DFT results

Task: estimate the r2SCAN ΔSCF on r2SCAN+rVV10 geometries result for an N atom (bonded to N and C, and to 2 Ru of the surface) of intact adsorbed benzotriazole on bare Ru(0001) (coverage 0.99 per nm²) (remark: not checked against measurements).
Answer: core-level N 1s binding-energy shift (relative to N bonded to N and C in gaseous benzotriazole, after adding the adsorbate-free surface's work function) -1.27 eV, initial-state part of the N 1s shift (relative to N bonded to N and C in gaseous benzotriazole, after adding the adsorbate-free surface's work function) 2.52 eV and final-state (screening) part of the N 1s shift (relative to N bonded to N and C in gaseous benzotriazole, after adding the adsorbate-free surface's work function) -3.79 eV

Q: What does HSE06 ΔSCF give for an N atom (bonded to 3 Si at 1.69 to 1.85 Å; 3.3 Å from the defect's centre; 2.0 Å into the amorphous Si3N4 from the interface) at interstitial H (charge -1; 1.1 Å into the amorphous Si3N4 from the interface) in a stack of Si3N4/Si(001) stack (remark: atoms' shifts narrowly missed their lab check; one small model of the interface)?
A: The N 1s chemical shift relative to the same atom in the absence of the defect is -0.98 eV.

Task: estimate the HSE06 ΔSCF on r2SCAN+rVV10 geometries result for an N atom (in C2H6N; bonded to 2 C, and to Ga of the surface) of reacted ZrCp(NMe2)3 (split into C9H17N2Zr (on O and Zn) and C2H6N (on Ga)) on bare, unpassivated amorphous InGaZnO4 (coverage 0.86 per nm²) (remark: not checked against measurements; one small patch, and a learned potential made the glass; other products may be lower).
Answer: ΔBE(N 1s) relative to N bound to 2 C and Zr in CpZr(NMe2)3 vapor 0.95 eV

Q: What does r2SCAN ΔSCF on r2SCAN+rVV10 geometries give for an N atom (in a molecule with no bond to the surface; bonded to 2 C; accepting an H bond from O) of intact adsorbed 1,2,4-triazole on α-cristobalite SiO2(101) surface with 4.9 single silanol groups per nm² (coverage 0.61 per nm²) (remark: not checked against measurements)?
A: The core-level N 1s binding-energy shift (relative to N bonded to 2 C in gaseous triazole) is 0.45 eV, the initial-state part of the N 1s shift (relative to N bonded to 2 C in gaseous triazole) is 1.36 eV and the final-state (screening) part of the N 1s shift (relative to N bonded to 2 C in gaseous triazole) is -0.91 eV.